Computed values

With HSE, we obtain for interstitial Ru in 4H-SiC (space group P63mc, hexagonal) (4H polytype, charge +1, spin 1/2, about Cs symmetry, nucleus: Ru with 6 Si at 2.14 to 2.63 Å and 6 C at 2.19 to 2.35 Å, part of the defect and with the most spin) (remark: transition-metal guests' couplings missed their lab check; the orbital term is left out, and may be large) an isotropic HFCC of ¹⁰¹Ru of 55.2 MHz and a b(¹⁰¹Ru) [A∥ = a + 2b] of -26.2 MHz. With HSE, we obtain for Ru incorporated on the Ti sublattice in rutile (TiO2) (charge +1, spin 3/2, about D2h symmetry, nucleus: Ru with 6 O at 1.92 to 1.96 Å, part of the defect and with the most spin) (remark: transition-metal guests' couplings missed their lab check; the orbital term is left out, and may be large) an isotropic HFCC of ¹⁰¹Ru of 68.9 MHz and a b(¹⁰¹Ru) [A∥ = a + 2b] of 1.03 MHz.